First-principles data

According to B3PW91, Pb3CdSe2Te2 (space group No. 166) (+1.5% biaxial strain in the (11-20) plane, other dimensions held) has a computed direct band gap of 1.620 eV. At the M06-SX level, Hf3PtSe8 (space group P1) (-2% biaxial strain in the (001) plane) shows a computed direct band gap of 1.315 eV. At the DFT (r2SCAN) level, 33R-SiC (-1.2% biaxial strain in the (10-10) plane) shows a computed direct band gap of 3.516 eV. As measured, unstrained SiC (3C, F-43m) has a smallest direct gap of 5.8 eV (X5v-X1c critical point transition, assigned with band calculation, reflectivity). According to hybrid DFT (HSE06), SnGe3S2Te2 (space group R-3m) has a computed direct band gap of 0.392 eV.